Calculated properties

r2SCAN+SOC gives Y5Ge3 (space group P6_3/mcm) a density of states within about 0.4 eV of the Fermi energy of 0.523 states/eV per atom.
r2SCAN+D3(BJ)-ATM predicts that the (100) surface of Hg2ZnSTe2 (space group I-4m2) (8.7 Å film) has an E_vac − E_CBM of 4.4 eV.